Computed values

Q: What does DFT (PBEsol) give for Sc2Pt4SiGe [Amm2]?
A: The ΔEf is -1.10 eV atom⁻¹.

Q: What does SevenNet-0 (machine-learned potential) give for pyrite-type tin(IV) oxide [Pa-3, No. 205]?
A: The ΔEf is -1.58 eV atom⁻¹.
Experimentally, SnO2 (rutile, P42/mnm) has a formation enthalpy of -138.8 kcal/mol.

Task: estimate the SCAN result for orthorhombic In3Pd [Cmcm, No. 63] (remark: doubtful: it includes the strain energy of another functional's geometry).
Answer: ΔEf -0.33 eV atom⁻¹

Q: What does SCAN+rVV10 give for trigonal Cu2NaKTe2 [P-3m1, No. 164] (remark: doubtful: it includes the strain energy of another functional's geometry)?
A: The ΔEf is -0.60 eV atom⁻¹.

Task: estimate the HSE06+D3(BJ) result for a two-dimensional structure of monoclinic Mo2W3S5Se5 [Cm, No. 8] (1L) (remark: doubtful: it includes the strain energy of another functional's geometry).
Answer: ΔEf -0.70 eV atom⁻¹

Q: What does HSE06 hybrid DFT give for Ba2PdCuP2 [P-6m2] (remark: doubtful: it includes the strain energy of another functional's geometry)?
A: The ΔEf is -0.98 eV atom⁻¹.

Q: What does WC give for orthorhombic HgMg3Te2Se2 [Cmm2, No. 35]?
A: The ΔEf is -0.82 eV atom⁻¹.

Task: estimate the DFT (PBEsol) result for monoclinic Al4GaIn3Sb7As [Pm, No. 6].
Answer: ΔEf -0.10 eV atom⁻¹

Q: What does DFT (PBEsol) give for tetragonal TaNa2RbSe4 [I-42m, No. 121]?
A: The ΔEf is -0.98 eV atom⁻¹.

Q: What does r²SCAN+SOC give for Ti3MoIr [Cmcm] (remark: doubtful: it includes the strain energy of another functional's geometry)?
A: The ΔEf is -0.56 eV atom⁻¹.

Task: estimate the r2SCAN meta-GGA result for orthorhombic Ga4Pd4Y3 [Immm, No. 71].
Answer: ΔEf -0.90 eV atom⁻¹

Q: What does r2SCAN meta-GGA give for tetragonal Pt3YAs [I4mm, No. 107]?
A: The ΔEf is -0.93 eV atom⁻¹.

Task: estimate the r2SCAN meta-GGA result for LaTiSb2 [P4/nmm].
Answer: ΔEf -0.93 eV atom⁻¹

Task: estimate the PET-OMAD-S (machine-learned potential) result for hexagonal Hf2As [P-62m, No. 189].
Answer: ΔEf -0.82 eV atom⁻¹

Task: estimate the rev-vdW-DF2 result for rhombohedral Po2Bi2S [R-3m, No. 166].
Answer: ΔEf -0.26 eV atom⁻¹

Task: estimate the MACE-MPA-0 (machine-learned potential) result for CoNiSi2 [Pmc21].
Answer: ΔEf -0.53 eV atom⁻¹

Task: estimate the HSE06 hybrid DFT result for tetragonal CuAuZr [I4mm, No. 107] (remark: doubtful: it includes the strain energy of another functional's geometry).
Answer: ΔEf -0.38 eV atom⁻¹

Task: estimate the rev-vdW-DF2 result for a two-dimensional structure of monoclinic MoSnSe3Te [Pm, No. 6] (1L).
Answer: ΔEf -0.10 eV atom⁻¹

Task: estimate the MACE-MPA-0 (machine-learned potential) result for stishovite (silicon(IV) oxide) [P42/mnm, No. 136].
Answer: ΔEf -2.78 eV atom⁻¹
In experiments on it, the formation enthalpy is -874.4 kJ/mol, or -3.0207 eV/atom (stishovite, 298 K).

Q: What does DFT (PBEsol) give for rhombohedral NiFe5Mn [R3m, No. 160] (remark: doubtful)?
A: The ΔEf is 0.04 eV atom⁻¹.

Q: What does r²SCAN+rVV10 give for rhombohedral Au6SrSi [R-3m, No. 166] (remark: doubtful: it includes the strain energy of another functional's geometry)?
A: The ΔEf is -0.28 eV atom⁻¹.

Task: estimate the WC result for hexagonal magnesium carbodiimide (MgCN2) [P63/mmc, No. 194] (remark: doubtful: it includes the strain energy of another functional's geometry).
Answer: ΔEf -0.71 eV atom⁻¹
When MgCN2 (R-3m) is measured, the formation enthalpy is -60.3 kcal/mol (298 K).

Q: What does DFT-LDA give for orthorhombic SnAgScS4 [Imma, No. 74] (remark: doubtful: it includes the strain energy of another functional's geometry)?
A: The ΔEf is -0.99 eV atom⁻¹.

Task: estimate the vdW-DF2 result for La6RuSn2 [P-62m] (remark: doubtful: it includes the strain energy of another functional's geometry).
Answer: ΔEf -0.44 eV atom⁻¹

Task: estimate the DFT (PBEsol) result for orthorhombic CoZr3Ge2 [Pnma, No. 62].
Answer: ΔEf -0.78 eV atom⁻¹

Q: What does DFT (PBEsol) give for orthorhombic platinum(IV) selenide (PtSe2) [Pnma, No. 62]?
A: The ΔEf is -0.34 eV atom⁻¹.

Q: What does optB88-vdW give for ScGeBiTe4 [R3m] (remark: doubtful: it includes the strain energy of another functional's geometry)?
A: The ΔEf is -0.56 eV atom⁻¹.

Q: What does DFT-LDA give for tetragonal TiInAg2CuSe4 [P-42m, No. 111]?
A: The ΔEf is -0.35 eV atom⁻¹.

Q: What does r2SCAN meta-GGA give for triclinic Ti4CdMg3N8 [P1, No. 1]?
A: The ΔEf is -1.37 eV atom⁻¹.

Q: What does DFT-LDA give for triclinic Zr2HfS3Te3 [P1, No. 1] (remark: doubtful: it includes the strain energy of another functional's geometry)?
A: The ΔEf is -1.23 eV atom⁻¹.

Task: estimate the PET-OMat-S (machine-learned potential) result for hexagonal Al3NiY3Ge2 [P-62m, No. 189].
Answer: ΔEf -0.78 eV atom⁻¹

Task: estimate the DFT (PBEsol) result for orthorhombic In2ZnPdIr2Hf3 [Amm2, No. 38].
Answer: ΔEf -0.66 eV atom⁻¹